Simulation summary

| crystal | symmetry | system | method | density of states within about 0.4 eV of the Fermi level [states/eV per atom] |
|---|---|---|---|---|
| La2Ni2GeAs | P-6m2 | neutral Ge_i center, 24 atoms per supercell | PBEsol | 0.597 |